{"formula": "gas-phase dissociation iPrCpH → C7H9 (SMILES C[CH]C1=CC=CC1) + CH3", "case": "parent molecule: 1-isopropylcyclopentadiene", "xc": "ωB97M-V//ωB97X-D3(BJ)", "remark": "not checked against measurements", "bond dissociation energy at 0 K [eV]": 2.89}
{"formula": "gas-phase dissociation InMe(SH) → InMe + SH", "xc": "PBE0-D3(BJ)//ωB97X-D3(BJ)", "remark": "not checked against measurements", "bond dissociation energy at 0 K [eV]": 1.91}